First-principles data

| crystal | symmetry | theory | remark | highest optical phonon frequency at Γ [cm⁻¹] |
|---|---|---|---|---|
| Ba₃Pd₂Ag₂ | Immm, #71 | PET-OMat-S (machine-learned potential) | without LO-TO splitting | 136 |